We ran RPBE-D3//r²SCAN+rVV10 on CO2 adsorbate on the (0001) surface of α-quartz SiO2 with a geminal silanol coverage of 9.7 per nm² (0.70 intact molecules per nm²) (remark: the same calculation in r2SCAN+rVV10 missed its lab check) and found that its adsorption energy E_ads (negative = exothermic) is -0.18 eV.